Simulation summary

Within a mean-field microkinetic model on rev-vdW-DF2 (worse than guessing on published processes), the thermal ALD process for CoSi2 with Co(CO)3(NO) as the first precursor and SiH3N(CH3)2 as the second reactant on Co- and Si-co-terminated CoSi2(110) (doses: 10 Pa for 2 s then 100 Pa for 10 s, with 5 s purges) (remark: this model missed its lab check; the model has no sink for the precursor's carbon, so any that stays limits growth; saturation is unsure, as dense layers rebuild the surface; no growth of CoSi2, with solid Si3N4 favoured; that may be false, as this functional puts deposition too far uphill) is found to have a net per-cycle Co growth at 100 °C of 0.00 atoms/nm², a net per-cycle Si growth at 100 °C of 0.00 atoms/nm², a net per-cycle Co growth at 200 °C of 0.00 atoms/nm², a net per-cycle Si growth at 200 °C of 0.00 atoms/nm², a net per-cycle Co growth at 400 °C of 0.00 atoms/nm² and a net per-cycle Si growth at 400 °C of 0.00 atoms/nm².